Computed values

Q: What does r²SCAN give for Sr5Co2N4 [P4/ncc]?
A: The average Sr Bader charge is 1.40 e, the average Co Bader charge is 0.02 e and the average N Bader charge is -1.76 e.

Q: What does r²SCAN give for RaTa2O6 [Pbam]?
A: The per-atom electron population of the occupied Ta(5d) states is 2.3, the centre of gravity of the occupied Ta 5d states with respect to the top of the valence band is -3.79 eV, the per-atom electron population of the occupied O(2p) states is 5.0 and the centre of gravity of the occupied O 2p states with respect to the top of the valence band is -2.42 eV.

Q: What does r²SCAN give for Co2ZnAl [P4/mmm]?
A: The abs(CQ) for Zn is 0.460 MHz, the position of the highest-frequency peak in the zinc NQR spectrum is 0.138 MHz and the electric field gradient Vzz at Al is -0.03 ×10²¹ V/m².

Q: What does r2SCAN+rVV10 give for C13H12F2N2O4 [Pc]?
A: The E_form is -0.45 eV/atom.

Task: estimate the r²SCAN result for CrTiVS4 [Cm].
Answer: average Cr Bader charge 1.36 e, average Ti Bader charge 1.70 e, average V Bader charge 1.36 e and average S Bader charge -1.10 e

Task: estimate the r²SCAN result for Cr3CAs [Cmcm].
Answer: magnetization M 0.60 Bohr magnetons per atom

Q: What does r2SCAN+rVV10 give for CsYPuI6 [P312]?
A: The CBM effective mass is 6.10 m_0.

Q: What does r²SCAN give for Y12Co6Bi [Im-3]?
A: The absolute local spin moment on Co including SOC is 0.95 Bohr magnetons and the total spin magnetization with SOC is 1.12 μB per formula unit.

Task: estimate the r2SCAN+rVV10 result for Cs2GeSe3 [C2/m].
Answer: ΔE(VB1–VB2) 0.01 eV

Q: What does r²SCAN give for CuAuSb2 [Amm2]?
A: The ⟨V_Bader⟩(Cu) is 15.0 Å^3, the ⟨V_Bader⟩(Au) is 24.3 Å^3 and the ⟨V_Bader⟩(Sb) is 26.9 Å^3.

Task: estimate the r²SCAN result for Ca4Pd4Ga3 [C2/c].
Answer: average Ca Bader charge 1.37 e, average Pd Bader charge -1.20 e and average Ga Bader charge -0.23 e

Task: estimate the r²SCAN result for Zn2ScAsO6 [C2/c].
Answer: V/N 11.0 Å^3/atom

Q: What does r²SCAN give for Na3Am2(BO3)3 [Amm2]?
A: The electron density-of-states effective mass is 15 m_0, the effective density of states at the conduction band edge at room temperature is 1.4e+21 cm⁻³, the ΔE to next CB (same spin) is 2.25 eV, the hole effective mass mp* is 7.8 m_0, the m*_DOS,h is 8.7 m_0 and the valence band effective density of states Nv at room temperature is 6.5e+20 cm⁻³.

Task: estimate the r²SCAN result for Y6SbP3S2 [C2/m].
Answer: normalized first moment of the occupied P 3p projected density of states about EF -3.28 eV, per-atom electron population of the occupied S(3p) states 4.8 and normalized first moment of the occupied S 3p projected density of states about EF -4.89 eV

Task: estimate the r2SCAN+rVV10 result for C7H13N3O3 [P21].
Answer: NN H–N separation 1.03 Å, NN C–H separation 1.08 Å, NN C–O separation 1.23 Å and NN C–N separation 1.37 Å

Task: estimate the r²SCAN result for SrTaF6 [R-3m].
Answer: average Sr Bader charge 1.77 e, average Ta Bader charge 2.83 e and average F Bader charge -0.77 e

Task: estimate the r2SCAN+rVV10 result for Ba2PdPt3Bi4 [P-4m2].
Answer: bare conduction-electron plasma energy Ep 3.77 eV, smallest principal Drude plasma energy ħω_p 2.09 eV, lowest plasmon excitation energy 11.00 eV, plasmonic quality factor −ε1/ε2 at 633 nm 0.17, opaque-surface solar absorptance α_sol 45 % and visible transmittance T_vis at a film thickness of 10 nm 40 %

Q: What does r²SCAN give for Mg3CuSn [Pmma]?
A: The hyperbolic bandwidth is 0.00 eV and the avg. Im ε_inter for λ from 800 to 2500 nm is 46.

Task: estimate the r²SCAN result for potassium beryllium oxalate [Pnma].
Answer: electron density-of-states effective mass 9.6 m_0, effective density of states at the conduction band edge at room temperature 7.4e+20 cm⁻³, ΔE to next CB 0.00 eV, hole effective mass mp* 14 m_0, m*_DOS,h 14 m_0 and valence band effective density of states Nv at room temperature 1.3e+21 cm⁻³

Task: estimate the r²SCAN result for MoNiPt6 [P4/mmm].
Answer: compression modulus 257 GPa

Q: What does r²SCAN give for FeRuPt14 [Amm2]?
A: The per-atom electron population of the occupied Fe(3d) states is 6.4, the normalized first moment of the occupied Fe 3d projected density of states about EF is -3.97 eV, the per-atom electron population of the occupied Ru(4d) states is 7.2, the normalized first moment of the occupied Ru 4d projected density of states about EF is -2.90 eV, the per-atom electron population of the occupied Pt(5d) states is 8.9 and the normalized first moment of the occupied Pt 5d projected density of states about EF is -3.49 eV.

Task: estimate the r2SCAN+rVV10 result for Rb2CdP2Se6 [P21/c].
Answer: band-gap shift per unit pressure -10.9 meV/GPa, calculated V(dE_g/dV) 0.21 eV, calculated dE_g^dir/d ln V 0.34 eV and bulk modulus 19.4 GPa

Q: What does r2SCAN+rVV10 give for RbTlInCl6 [P312]?
A: The average Rb Bader charge is 0.89 e, the average Tl Bader charge is 1.05 e, the average In Bader charge is 1.76 e and the average Cl Bader charge is -0.62 e.

Q: What does r²SCAN give for W3Cr4 [I4/mmm]?
A: The magnetization M is 0.00 Bohr magnetons per atom.